{"formula": "SrLuCuS3", "sg": "Cmcm", "case": "Cu vacancy", "xc": "r2SCAN with HSE06 band edges", "charge-state transition level (−/0) referenced to the VBM [eV]": 0.05, "charge-state transition level (−/0) under the CBM [eV]": 2.22}
{"formula": "HfO₂", "case": "Ca diffusing interstitially, polar orthorhombic, charge state +2", "xc": "r²SCAN", "remark": "r2SCAN's barrier changed by +0.47 eV from the smaller supercell to the larger, so it may not be converged in the cell's size; this method missed its lab check", "migration energy Em parallel to [0 0 1] [eV]": 2.17}
{"formula": "alpha-Al₂O₃", "sg": "R3̄c", "case": "Ti–Ga complex (Ti_Al–Ga_Al)", "xc": "r²SCAN", "lowest energy found at a separation of 3.85 Å relative to the nearest-neighbor pair (charge state +1) [eV]": 0.05}
{"formula": "K2OsCOBr5", "sg": "Pnma", "case": "(100) surface, ending in O over Br, C and OsBr2, from the bulk band edges", "xc": "HSE06", "ionisation energy [eV]": 6.97}
{"formula": "orthorhombic Y₅ScIn₆(001)", "sg": "Immm", "case": "top layer Y, then YIn₂", "xc": "r²SCAN", "tensile surface stress τ averaged over in-plane directions [N/m]": 1.4}
{"formula": "orthorhombic SrZrO₃", "sg": "Cmcm", "xc": "r²SCAN", "E_hull [meV per atom]": 7, "atomization energy per atom [eV atom⁻¹]": 6.79, "ρ_calc [g/cm3]": 5.41, "observed": "SrZrO3 (Pnma): density = 5.48 g/cm³"}
{"formula": "tetragonal YAgTe₂", "sg": "P4̄2₁m", "case": "substitutional I on the Te site", "xc": "HSE06", "charge-state transition level (0/+) referenced to the VBM [eV]": 1.43, "charge-state transition level (0/+) under the CBM [eV]": 0.02}
{"formula": "Sr2CaSn5", "sg": "Cmcm", "case": "(111) surface, ending in Ca over Sr", "xc": "r²SCAN", "E_vac − EF [eV]": 3.11}